Calculated properties

Crystal  Symmetry  Method  Remark  ΔEf [eV atom⁻¹]  lab value
AlIn3AsBi3  No. 25  N12  -  0.09  -
BeZn5Se6  P3m1  r2SCAN  -  -0.83  -
HfTi2Zn  No. 123  HSE06  -  -0.01  -
Zn2SeS  No. 160  optB88-vdW  doubtful: it includes the strain energy of another functional's geometry  -0.41  -
NaSbS  No. 11  PBEsol  -  -0.58  -
Hf4Al3  No. 191  PBEsol  -  -0.40  -
La2PdIrGa4  No. 38  r2SCAN  -  -0.79  -
Be2SnSiP4  I-4  optB86b-vdW  -  -0.32  -
NiSi  P4/nmm  PBEsol  -  -0.54  NiSi (Pnma): formation enthalpy -83.9 kJ/mol, or -0.435 eV/atom (298 K)
CuTaO3  No. 148  r2SCAN  -  -2.20  -
Au2ZnSiS2Te2  No. 5  r2SCAN  -  -0.28  -
CaCu2P4  No. 139  r2SCAN  -  -0.38  -